Calculated properties

ZnInGaO4 (IGZO) (No. 160), substitutional K on the Ga site (KGa)
functional: DFT-HSE06
closest potassium–oxygen distance, charge state 0: 2.29 Å
distance of the K atom from the lattice site, charge 0: 0.70 Å
closest potassium–oxygen distance, charge state -1: 2.28 Å
distance of the K atom from the lattice site, charge -1: 0.05 Å
closest potassium–oxygen distance, charge state -2: 2.29 Å
distance of the K atom from the lattice site, charge -2: 0.15 Å

ZrO2 (zirconium(IV) oxide) (No. 137), substitutional K on the Zr site (KZr)
functional: DFT-r2SCAN
closest potassium–oxygen distance, charge state -1: 2.41 Å
distance of the K atom from the lattice site, charge -1: 0.22 Å

bixbyite yttrium sesquioxide, interstitial K (K(i))
functional: DFT-HSE06
remark: this charge state isn't settled
closest potassium–oxygen distance, charge state -1: 2.43 Å

alpha-Ga2O3 (R-3c), interstitial K
functional: DD-RSH-CAM
closest potassium–oxygen distance, charge state +1: 2.24 Å

tetragonal rutile tin(IV) oxide, interstitial K (K(i))
functional: DD-RSH-CAM
closest potassium–oxygen distance, charge state +1: 2.22 Å

HfO2 (Pca21), interstitial K
functional: DD-RSH-CAM
remark: the guest may have taken a host atom's site; this charge state isn't settled
closest potassium–oxygen distance, charge state -3: 2.30 Å

periclase (magnesium monoxide), substitutional K on the Mg site (KMg)
functional: DD-RSH-CAM
closest potassium–oxygen distance, charge state 0: 2.23 Å
distance of the K atom from the lattice site, charge 0: 0.03 Å
closest potassium–oxygen distance, charge state -1: 2.32 Å
distance of the K atom from the lattice site, charge -1: 0.00 Å

B-ditantalum pentoxide, substitutional K on the Ta site (KTa)
functional: DD-RSH-CAM
remark: this charge state isn't settled
closest potassium–oxygen distance, charge state +4: 2.50 Å
distance of the K atom from the lattice site, charge +4: 1.00 Å
closest potassium–oxygen distance, charge state +1: 2.46 Å
distance of the K atom from the lattice site, charge +1: 1.21 Å
closest potassium–oxygen distance, charge state -1: 2.42 Å
distance of the K atom from the lattice site, charge -1: 0.88 Å

rutile (titanium(IV) oxide), interstitial K (K(i))
functional: DFT-HSE06
closest potassium–oxygen distance, charge state +1: 2.27 Å
closest potassium–oxygen distance, charge state 0: 2.28 Å

Zn2SnO4 (P4122), interstitial K
functional: DFT-HSE06
closest potassium–oxygen distance, charge state +1: 2.23 Å

α-tin(II) oxide, substitutional K on the Sn site (KSn)
functional: r²SCAN+rVV10
closest potassium–oxygen distance, charge state -1: 2.57 Å
distance of the K atom from the lattice site, charge -1: 0.28 Å